DFT results

SrEu2Al6Ge6 in P-31m by DFT-PBEsol → energy of formation -0.45 eV/atom
VSi4 in Im-3m by DFT-PBEsol → energy of formation -0.02 eV/atom
PtMoTe4 in C2/m by DFT (LDA) (remark: doubtful: it includes the strain energy of another functional's geometry) → energy of formation -0.14 eV/atom
MgHf3N4 in I4/mmm by MACE-MPA-0 (machine-learned potential) → energy of formation -1.69 eV/atom
SrNi2O3 in Cmmm by DFT (LDA) (remark: doubtful: it includes the strain energy of another functional's geometry) → energy of formation -1.69 eV/atom
YCuGeS3 in P21/m by PET-MAD-S 1.6 (machine-learned potential) → energy of formation -1.15 eV/atom
Ca4HgTe4S in Immm by DFT-r2SCAN → energy of formation -1.56 eV/atom
Cr3Fe3Ga2 in Pmmm by DFT-r2SCAN (remark: doubtful: it includes the strain energy of another functional's geometry) → energy of formation 0.11 eV/atom
Cd4ZnHgS6 in P1 by DFT-PBEsol → energy of formation -0.57 eV/atom
CeNiAl in P-62m by DFT-HSE06 → energy of formation -0.62 eV/atom
ZrV2C2 in R-3m by optB88-vdW (remark: doubtful: it includes the strain energy of another functional's geometry) → energy of formation -0.60 eV/atom
CuZn in Pmmn by DFT-HSE06 (remark: doubtful: it relaxed to a cell whose proportions differ from the given one's by over 8%) → energy of formation -0.08 eV/atom; vs experimental value: CuZn (Pm-3m): formation enthalpy = -23 kJ/mol